| compound | space group | system | functional | remark | result |
|---|---|---|---|---|---|
| Ti-site Zr in amorphous TiSi | - | averaged over sites | DFT (r2SCAN) | a learned potential made the glass | electrons lost by Zr according to Bader charge analysis 1.22 e; atoms-in-molecules (AIM) volume of Zr 14.7 Å3; magnetic moment of Zr 0 Bohr magnetons; shortest interatomic distance from Zr 2.67 Å |
| alpha-aluminum oxide | #167 | O interstitial paired with substitutional La on the Al site (O_i–La_Al), charge -1, spin 1/2, about C1 symmetry, nucleus: O with 3 Al at 1.79 to 1.86 Å and 1 La at 2.55 Å, 2.13 Å from the atom with the most spin | r²SCAN on HSE06 geometries | this charge is never the stable one | ¹⁷O CQ 2.77 MHz; Voronoi spin population of the atom 0.058 electrons |
| α-quartz SiO2(10-10) with 7.6 vicinal silanols per nm², after replacing 2.3 OH per nm² by Cl | - | reaction OH(surface) + 1/2 Cl2(g) → Cl(surface) + 1/2 O2(g) + 1/2 H2(g), 1.31 nm² slab cell | rev-vdW-DF2//r²SCAN+rVV10 | not checked against measurements | mean energy change of the reaction on going from zero to this coverage 2.02 eV |
| TS of the protolysis Rh(CH2CHCH2)(CO)2(g) + HBr(g) → RhBr(CO)2(g) + CH3CHCH2(g) | - | on the singlet surface | ωB97X-D3(BJ) | - | bond-breaking Rh···C distance 2.10 Å; Rh-C Mayer bond order (breaking bond) 1.68; bond-breaking H···Br distance 1.79 Å; H-Br Mayer bond order (breaking bond) 0.42; Rh-Br distance (forming bond) 2.70 Å; forming-bond Rh-Br Mayer BO 0.43 |
| amorphous In-Ga oxide (In:Ga = 1:2) | - | In atom (with a share of the trapped electrons; neighbours O at 2.12, 2.15, 2.22 and 2.25 Å; nearest metal Ga at 2.64 Å; 3.7 Å from the defect) at interstitial H (charge -1; as a hydroxyl; nearest metals Ga at 2.4 Å, Ga at 2.5 Å, Ga at 2.8 Å, In at 2.9 Å and In at 3.2 Å) | DFT (r2SCAN) | a learned potential made the glass; metals trap two of the electrons, and in HSE06 such forms are almost never as stable as charge +1; includes a lasting rearrangement of the glass | ns(defect) − ns(no defect) within the same atom's sphere 0.10 |
| fluorinated wurtzite ZnO(10-10), with 11.9 F per nm² | - | ligand transfer F* + SiHCl3 → Cl* + SiHFCl2, which hands Cl to a top Zn atom (originally bonded to 4 F and 1 O), 1.34 nm² cell | rev-vdW-DF2//r²SCAN+rVV10 | not checked against measurements; includes a rearrangement after desorption; the by-product is still bonded; the ligand ends on another atom; the surface is metastable, as it has a lower form | desorption energy of the volatile product -1.22 eV |
| a single Sb adatom at a close-packed step of Pt(100) | - | - | transition-state theory on r²SCAN+rVV10 | this method missed its lab check on barriers; the program warned about an electronic state | rate constant k(25 °C) per path for descent of the step by hopping 9.2e-10 s⁻¹; rate constant k(100 °C) per path for descent of the step by hopping 1.9e-05 s⁻¹; rate constant k(250 °C) per path for descent of the step by hopping 1.5 s⁻¹; rate constant k(400 °C) per path for descent of the step by hopping 800 s⁻¹ |
| a-In–Ga–Zn–O with cation ratio In:Ga:Zn = 3:2:1 | - | In atom (neighbours O at 2.11, 2.19, 2.19, 2.19 and 2.25 Å; H at 1.89 Å; nearest metal Ga at 3.07 Å; 1.89 Å from the defect) at an O vacancy holding one H (charge -1; as H on metal; the missing O was bonded to 2 In and 1 Ga; nearest metals In at 1.9 Å, In at 2.1 Å, Ga at 2.4 Å, Ga at 3.3 Å and Ga at 3.4 Å) | HSE06 on r²SCAN geometries | such values missed their lab check, which had only other elements; a learned potential made the glass; it may ionize in a larger cell; metals trap two of the electrons, and in HSE06 such forms are almost never as stable as charge +1 | ¹¹⁵In nuclear quadrupole coupling constant (C_Q) 156 MHz; quadrupolar asymmetry 0.62 |
| tantalum vacancy in amorphous Ta39Al14N47 | - | averaged over sites | DFT (r2SCAN) | not checked against measurements; a learned potential made the glass; sites were chosen for an easy hop of the host's atom | activation barrier for an adjacent Ta atom to fill the vacancy 1.47 eV |
| antiparallel bilayer of H-WTe2 on SnS2 in AbC BaB stacking | - | site letters run upward, cations lowercase and anions uppercase, layers constrained to equal in-plane lattice constants | HSE06-D3(BJ) on r²SCAN+rVV10 geometries | not checked against measurements; rough, as the gap is nearly or fully closed; sensitive to the layer spacing, which this method didn't relax | energy relative to AbC AcA stacking 40.99 meV per unit cell |
| NiCl* → Ni* + Cl* on Si-terminated NiSi2(111) with 15.6 Ni/nm² preadsorbed | - | slab cell with a surface area of 1.15 nm² | optB88-vdW//rev-vdW-DF2 | the same calculation in rev-vdW-DF2 missed its lab check on clean surfaces' barriers; the saddle has no imaginary mode on a rigid slab; the clean surface was searched harder than the layer | transition-state destabilisation relative to the clean surface, both energies referenced to the gas (positive = less stable) 0.13 eV |
| wurtzite GaN doped with 16.7% Fe on the cation sites | - | unstressed, disorder represented by a single Ga40Fe8N48 quasirandom cell | DFT-PBEsol | not checked against measurements; an electronic state is unsure | a 3.188 Å; c-axis lattice parameter 5.187 Å |